formula; symmetry; system; theory; remark; result
ordered InP0.2Sb0.8; R3m, No. 160; Sn_Sb (site 4 of 4), 1 in every 12 substituted; PBEsol; doubtful: it relaxed to a cell whose proportions differ from the given one's by over 8%; density of states within about 0.4 eV of the Fermi level 0.134 states/eV per atom
ordered Hf0.75Zr0.25C; Pmmm, No. 47; vanadium replacing zirconium, 1 in every 4 substituted; r2SCAN+SOC; -; density of states within about 0.4 eV of the Fermi level 0.168 states/eV per atom
Fe2CoNi intermetallic; Pmmm, No. 47; -; PBEsol; -; "density of states within about 0.4 eV of the Fermi level 1.125 states/eV per atom; spin polarisation near the Fermi level -28.11 %; largest spin moment on one atom 2.484 μB"
TiNi2In; Fm-3m; -; PBEsol; -; density of states within about 0.4 eV of the Fermi level 0.792 states/eV per atom
sodium chromium nitride NaCrN2; I-42d, No. 122; V_Na^{×}, 32-atom supercell; WC; -; "density of states within about 0.4 eV of the Fermi level 0.407 states/eV per atom; spin polarisation near the Fermi level 24.80 %; net spin moment of the cell 5.402 μB; largest spin moment on one atom 0.738 μB"
indium lithium oxide InLiO; P4/mmm, No. 123; In_Li^{×}, -1.5% biaxial epitaxial strain on (001) (ordered-phase indexing), 24-atom simulation cell; BLYP; -; density of states within about 0.4 eV of the Fermi level 0.154 states/eV per atom
indium lead telluride InPbTe2; R-3m, No. 166; Cl_Te, 12.5% Cl-doped; MS2; -; density of states within about 0.4 eV of the Fermi level 0.421 states/eV per atom
AuCr2GaO4; C2/m; under -1% of biaxial strain in the (001) plane (on the ordered crystal's own axes); r2SCAN; not the ground state; "density of states within about 0.4 eV of the Fermi level 0.127 states/eV per atom; spin polarisation near the Fermi level 19.37 %; largest spin moment on one atom 2.362 μB"
AlCu; P-1; Zn substituting for Al (next to 5 Al and 6 Cu), 1 in 15; PBE; -; density of states within about 0.4 eV of the Fermi level 0.203 states/eV per atom
MnP-type platinum silicide; -; Ag_Pt, 25% Ag-doped; rev-vdW-DF2; -; density of states within about 0.4 eV of the Fermi level 0.315 states/eV per atom
Pt2CuAl6 intermetallic; P-3m1, No. 164; -; MS2; -; density of states within about 0.4 eV of the Fermi level 0.340 states/eV per atom
TaNb5C6; P-6; neutral Nb vacancy (site 4 of 4), 36-atom cell; PBEsol; -; density of states within about 0.4 eV of the Fermi level 0.345 states/eV per atom
ZnAl2 intermetallic; P-3m1, No. 164; Ga_Al, -3% biaxial strain in the (0001) plane (cubic {111}), 25% Ga substitution; RPBE; -; density of states within about 0.4 eV of the Fermi level 0.356 states/eV per atom
gallium germanide Ga13Ge2; R-3m, No. 166; N_Ga (next to 2 Ge), 1 in every 26 substituted; PBEsol; -; density of states within about 0.4 eV of the Fermi level 0.341 states/eV per atom
TaMoS3Te; P3m1, No. 156; vanadium replacing tantalum, 1 in every 4 substituted; PBEsol; -; "density of states within about 0.4 eV of the Fermi level 0.396 states/eV per atom; spin polarisation near the Fermi level -6.06 %; net spin moment of the cell 0.863 μB; largest spin moment on one atom 0.567 μB"
strontium copper phosphide SrCuP; P63/mmc, No. 194; V_P^{×}, 24-atom supercell; PBE; -; density of states within about 0.4 eV of the Fermi level 0.253 states/eV per atom